r²SCAN run on In3Zr10Sb3 (#189) finished: heat of formation = -0.61 eV per atom
r²SCAN run on Ni9GaSi2 (P4/mmm) finished: heat of formation = -0.39 eV per atom
r²SCAN run on ZnLa2Si (#225) finished: heat of formation = -0.49 eV per atom
r²SCAN run on InFe2Sc8 (#44) finished: heat of formation = -0.07 eV per atom
r2SCAN+rVV10 run on Pa6NCl15 (#229) finished: heat of formation = -2.06 eV per atom
r²SCAN run on Pd2Ca3As4 (#12) finished: heat of formation = -1.00 eV per atom
r²SCAN run on ScBC (#71) finished: heat of formation = -0.58 eV per atom
r²SCAN run on NbTaMgRa3O9 (#156) finished: heat of formation = -3.16 eV per atom
r²SCAN run on CuSc6Se2 (#189) finished: heat of formation = -0.80 eV per atom
r2SCAN+rVV10 run on Np3ScRb4S8 (#166) finished: heat of formation = -1.94 eV per atom
r²SCAN run on BaCaH2P2O8 (#14) finished: heat of formation = -2.60 eV per atom
r2SCAN+rVV10 run on Sn2SeBrCl (#13) finished: heat of formation = -0.71 eV per atom
r2SCAN+rVV10 run on Ba3SeF3 (#148) finished: heat of formation = -3.33 eV per atom
r2SCAN+rVV10 run on Bi5Y4La (#71) finished: heat of formation = -1.16 eV per atom
r²SCAN run on Ru5VSc4 (#123) finished: heat of formation = -0.55 eV per atom
r2SCAN+rVV10 run on GaTeS3 (#14) finished: heat of formation = -0.35 eV per atom
r²SCAN run on PtAu14In (Amm2) finished: heat of formation = -0.05 eV per atom
r2SCAN+rVV10 run on La4SiPS2 (#10) finished: heat of formation = -1.91 eV per atom
r²SCAN run on MgSr5Ba2 (#55) finished: heat of formation = 0.00 eV per atom
r²SCAN run on Zn5Cu5Y2 (#47) finished: heat of formation = -0.28 eV per atom
r2SCAN+U run on Rb3CaNi2F9 (P-3m1) finished: heat of formation = -3.02 eV per atom
r²SCAN run on InScLa6 (#123) finished: heat of formation = -0.15 eV per atom
r²SCAN run on InAgTi (#63) finished: heat of formation = -0.11 eV per atom
r2SCAN+rVV10 run on Sn7Ba6S20 (#15) finished: heat of formation = -1.28 eV per atom
r2SCAN+U run on RuNp3Rb2O12 (#2) finished: heat of formation = -2.51 eV per atom
r²SCAN run on V2ZrNa3Se6 (#12) finished: heat of formation = -1.34 eV per atom
r²SCAN run on MnCr4Ta5 (#123) finished: heat of formation = 0.04 eV per atom
r²SCAN run on GaIn2Au3 (#63) finished: heat of formation = -0.25 eV per atom
r²SCAN run on Al2Au2Ce (#129) finished: heat of formation = -0.79 eV per atom
r²SCAN run on Bi4MgP8O28 (#1) finished: heat of formation = -2.11 eV per atom
r2SCAN+rVV10 run on Ag6TcCl12 (R-3) finished: heat of formation = -0.75 eV per atom
r2SCAN+U run on FeSrK2O4 (#82) finished: heat of formation = -1.92 eV per atom